r2SCAN+rVV10 run on W4STe7 (Pm), neutral W vacancy (site 3 of 4), 24-atom cell, from the pure elements finished: formation energy = 2.75 eV
MACE-MPA-0 (machine-learned potential) run on HgZn3S3Te (Cm), neutral S vacancy (site 3 of 3), 32-atom cell, from the pure elements finished: formation energy = 2.93 eV
rVV10 run on ordered W0.75Mo0.25Se1.25Te0.75 (P1), neutral selenium vacancy (VSe) (site 2 of 5), 24-atom cell, μi = μi(pure element) (remark: doubtful: it relaxed to a cell whose proportions differ from the given one's by over 8%) finished: formation energy = 2.98 eV
DFT-HSE06 run on Zn3In2Ge3N8 (Cmm2), neutral indium vacancy (VIn) (site 1 of 2), 32-atom cell, μi = μi(pure element) (remark: doubtful: it includes the strain energy of another functional's geometry) finished: formation energy = 3.45 eV
DFT-r2SCAN run on Zr2GaN (R3m), neutral zirconium vacancy (VZr) (site 1 of 2), 28-atom cell, μi = μi(pure element) finished: formation energy = 3.49 eV
DFT-r2SCAN run on MgScRh4 (F-43m), neutral scandium vacancy (VSc), 24-atom cell, μi = μi(pure element) (remark: doubtful: it includes the strain energy of another functional's geometry) finished: formation energy = 4.56 eV
r2SCAN+SOC run on Mo2ZnO4 (P-1), neutral zinc vacancy (VZn), 42-atom cell, μi = μi(pure element) (remark: doubtful: it includes the strain energy of another functional's geometry) finished: formation energy = 0.47 eV
DFT-PBEsol run on TiIr2In (I4/mmm), neutral titanium antisite on the iridium site (TiIr), 32-atom cell, μi = μi(pure element) finished: formation energy = 0.85 eV
DFT-PBEsol run on ordered Sn0.25Ge0.75Se0.25Te0.75 (Pm), neutral selenium antisite on the tellurium site (SeTe) (site 1 of 3), 32-atom cell, μi = μi(pure element) finished: formation energy = -0.15 eV
DFT-HSE06 run on MgPd7Sb2As2 (C2/m), neutral palladium vacancy (VPd) (12-fold site), 48-atom cell, μi = μi(pure element) (remark: doubtful: it includes the strain energy of another functional's geometry) finished: formation energy = 1.81 eV
DFT-HSE06 run on ZnBi2MnO6 (R3), neutral zinc antisite on the bismuth site (ZnBi) (site 1 of 2), 30-atom cell, μi = μi(pure element) finished: formation energy = 1.05 eV
DFT-r2SCAN run on Ta2NbV3N6 (P-6), neutral Ta vacancy (site 2 of 2), 36-atom cell, from the pure elements finished: formation energy = 4.83 eV
N12 run on PdNi3N (C2/m), neutral nitrogen vacancy (VN), 30-atom cell, μi = μi(pure element) (remark: doubtful: it includes the strain energy of another functional's geometry) finished: formation energy = 0.04 eV
DFT-r2SCAN run on YInAl2N4 (I-4), neutral nitrogen vacancy (VN), 40-atom cell, μi = μi(pure element) finished: formation energy = 3.67 eV
DFT-r2SCAN run on ScRh3B2 (P6/mmm), neutral scandium vacancy (VSc), 36-atom cell, μi = μi(pure element) finished: formation energy = 3.69 eV
r2SCAN+SOC run on NbPt5Pd2 (I4/mmm), neutral platinum vacancy (VPt) (next to 4 Nb and 8 Pt), 32-atom cell, μi = μi(pure element) (remark: doubtful: it includes the strain energy of another functional's geometry) finished: formation energy = 1.16 eV
r2SCAN+D3(BJ)-ATM run on In5Ga2P5As2 (Cm), neutral gallium antisite on the indium site (GaIn) (site 3 of 5), 42-atom cell, μi = μi(pure element) (remark: doubtful: it includes the strain energy of another functional's geometry) finished: formation energy = -0.11 eV
DFT-HSE06 run on Zr2CuAs4 (P-4m2), neutral krypton interstitial (Kr_i), 28-atom cell, μi = μi(pure element) (remark: doubtful: it includes the strain energy of another functional's geometry) finished: formation energy = 6.38 eV
DFT-HSE06 run on SnGeSb4Te8 (Pm), neutral Sb vacancy (site 2 of 4), 28-atom cell, from the pure elements (remark: doubtful: it includes the strain energy of another functional's geometry) finished: formation energy = 0.58 eV
SevenNet-0 (machine-learned potential) run on ScPdIn5 (P4/mmm), neutral scandium vacancy (VSc), 28-atom cell, μi = μi(pure element) finished: formation energy = 1.15 eV
DFT-r2SCAN run on MgIrRhAl (F-43m), neutral magnesium vacancy (VMg), 32-atom cell, μi = μi(pure element) (remark: doubtful) finished: formation energy = 3.04 eV
N12 run on MnAu4Al2 (I4/mmm), neutral manganese vacancy (VMn), 28-atom cell, μi = μi(pure element) (remark: doubtful: it includes the strain energy of another functional's geometry) finished: formation energy = 0.75 eV
DFT-HSE06 run on LaRu2GeN (Cmcm), neutral germanium vacancy (VGe), 30-atom cell, μi = μi(pure element) (remark: doubtful: it includes the strain energy of another functional's geometry) finished: formation energy = 4.50 eV
DFT-r2SCAN run on Ac2SiBr2, neutral silicon antisite on the bromine site (SiBr) in a sheet, 35-atom cell, μi = μi(pure element) finished: formation energy = 4.17 eV
SevenNet-l3i5+D3(BJ) (machine-learned potential) run on Ba3As2P (P-62m), neutral P-on-As antisite, 36-atom cell, from the pure elements finished: formation energy = 0.03 eV
r2SCAN+SOC run on PdAgS4 (P2/c), neutral S-on-Pd antisite, 24-atom cell, from the pure elements (remark: doubtful: it includes the strain energy of another functional's geometry) finished: formation energy = 1.83 eV
r2SCAN+SOC run on Ba2Pt4InSn (P-3m1), neutral platinum vacancy (VPt) (next to 3 In and 3 Pt), 32-atom cell, μi = μi(pure element) (remark: doubtful: it includes the strain energy of another functional's geometry) finished: formation energy = 0.73 eV
rVV10 run on TaPtSe2Te2 (P-3m1), neutral selenium antisite on the platinum site (SePt), 24-atom cell, μi = μi(pure element) finished: formation energy = 1.57 eV
MS-B86bl run on Ca2YAu3 (Cmmm), neutral yttrium antisite on the calcium site (YCa), 24-atom cell, μi = μi(pure element) (remark: doubtful: it includes the strain energy of another functional's geometry) finished: formation energy = -0.48 eV
PET-OMat-S+D3(BJ) (machine-learned potential) run on W3Mo2S5Se5 (Cm), neutral S vacancy (site 1 of 5), 30-atom cell, from the pure elements finished: formation energy = 3.56 eV
DFT-HSE06 run on YZnGa2 (P4/mmm), neutral yttrium vacancy (VY), 32-atom cell, μi = μi(pure element) (remark: doubtful: it includes the strain energy of another functional's geometry) finished: formation energy = 3.30 eV
DFT-HSE06 run on Y3Sc2AlN6 (C2/m), neutral yttrium vacancy (VY) (site 1 of 2), 36-atom cell, μi = μi(pure element) (remark: doubtful: it includes the strain energy of another functional's geometry) finished: formation energy = 9.29 eV